Simulation summary

magnesium cadmium telluride (Mg4CdTe5) (I-4m2) | PET-OMAD-S (machine-learned potential) | formation energy per atom: -0.74 eV atom⁻¹
SrMgO2 (I41/amd) | MS2 (remark: doubtful: it includes the strain energy of another functional's geometry) | formation energy per atom: -2.65 eV atom⁻¹
PdAu2In4 intermetallic (R-3m) | r2SCAN+rVV10 | formation energy per atom: -0.33 eV atom⁻¹
cobalt aluminum antimonide (CoAlSb) (F-43m) | DFT-LDA | formation energy per atom: -0.38 eV atom⁻¹
W2TaNbC4 (Pmmm) | r2SCAN meta-GGA | formation energy per atom: -0.24 eV atom⁻¹
mercury copper selenide (HgCuSe2) (P3m1) | DFT (PBEsol) | formation energy per atom: -0.10 eV atom⁻¹
C11b Cr2Al (I4/mmm) | DFT-LDA | formation energy per atom: -0.15 eV atom⁻¹; vs expt.: formation enthalpy -32.7 kJ/mol (C11)
lithium sodium niobium oxide (LiNaNb2O6) (Pmm2) | r2SCAN meta-GGA | formation energy per atom: -2.72 eV atom⁻¹